DFT (PBEsol) predicts that a selenium substitutional on magnesium in MgVO<sub>3</sub> (Cmcm) (site fraction 1/8) has a substitution energy of 4.89 eV.